Computed values

crystal & symmetry & system & theory & result \\
\hline
SrRh$_2$B$_2$ & Fddd & - & PBEsol & density of states within about 0.4 eV of the Fermi level 0.239 states/eV per atom \\
NbCo$_4$Al$_5$ (110) surface & P4/mmm & 6.0 Å thick & MS1 & work function 4.60 eV \\
In7P4Sb3 & P1 & neutral Sb-on-P antisite (site 4 of 4), 28-atom cell, from the pure elements & r2SCAN & formation energy 0.35 eV \\
Ti$_5$Ru$_4$Pd & P4/mmm & neutral vacant Pd site ($\mathrm{Vac_{Pd}}$), 40-atom host supercell, chemical potentials taken from the elemental phases & r2SCAN & formation energy 1.68 eV \\